Computed values

crystal  space group  case  theory  result
tetragonal Pa9 Th1  #129  (001) facet  RPBE  adsorption energy of O by RPBE -2.32 eV
MnAu4  I4/m  (121) surface  RPBE  adsorption energy of O by RPBE 1.38 eV; adsorption energy of OH by RPBE 0.16 eV; adsorption energy of O less that of OH by RPBE 1.22 eV